Calculated properties

Compound; Symmetry; System; Method; Remark; Result
RuZr5N5; C2/m, no. 12; uniaxial [100] strain of +3%, laterally clamped; SevenNet-l3i5 (machine-learned potential); -; "strain energy 10.29 meV per atom; uniaxial normal stress (compression negative) 7.455 GPa"
CaOsF6; R-3m, no. 166; -; SCAN+rVV10; -; magnetic moment 0.25 μB per atom
GaBP2; P-4m2, no. 115; -; optB88-vdW; -; incompressibility 104 GPa
HfZrTi6Mn4; I4/mmm; at 10 GPa; PBEsol; doubtful: the average over energy may be far from the value at the Fermi level itself, and can even change the other way; N(E) within ~0.4 eV of E_F 1.155 states/eV per atom